1. Ru(10-15) substrate under thermal ALD of Ru (Ru(dmpd)2 dose, then O<sub>2</sub>, then H<sub>2</sub>), doses: 10 Pa for 2 s then 100 Pa for 10 s then 100 Pa for 10 s, with 5 s purges, dmpd: 2,4-dimethylpentadienyl: a mean-field microkinetic model on r²SCAN+rVV10//rev-vdW-DF2 (worse than guessing on published processes) (remark: this model missed its lab check; every site acts as a step edge in the model; the precursor already loosens a ligand as it lands; the model has no sink for the precursor's carbon, so any that stays limits growth; self-limited growth) net growth per cycle (GPC) of Ru at 200 °C 5.9 atoms/nm², net growth per cycle (GPC) of Ru at 300 °C 4.1 atoms/nm², net growth per cycle (GPC) of Ru at 400 °C 2.2 atoms/nm²